DFT results

Q: What does DFT-r2SCAN give for a neutral Cd vacancy (site 1 of 3) in Cd5ZnO6 (P-3m1) (36-atom cell, from the pure elements)?
A: The defect formation enthalpy ΔH_f is 4.6 eV.

Task: estimate the DFT-r2SCAN result for a neutral vacant Si site (VSi) (next to 4 Sn) in Sn2GeSi5 (No. 160) (32 atoms per supercell, pure elements as reference) (remark: doubtful: it includes the strain energy of another functional's geometry).
Answer: defect formation enthalpy ΔH_f 1.3 eV